Computed values

r²SCAN run on InP in F4̄3m, in biaxial tension in (111), equal strains in the plane, free along its normal finished: small-strain biaxial modulus = 145 GPa
r²SCAN run on Ge in Fd3̄m, in biaxial tension in (111), equal strains in the plane, free along its normal finished: small-strain biaxial modulus = 177 GPa
r²SCAN run on NiSi in Pnma, MnP-type structure, axes b < a < c, in biaxial tension in (001), equal strains in the plane, free along its normal finished: small-strain biaxial modulus = 335 GPa
r²SCAN run on Si in Fd3̄m, in biaxial tension in (111), equal strains in the plane, free along its normal finished: small-strain biaxial modulus = 233 GPa
r²SCAN run on RuAl in Pm3̄m, in biaxial tension in (110), equal strains in the plane, free along its normal finished: small-strain biaxial modulus = 425 GPa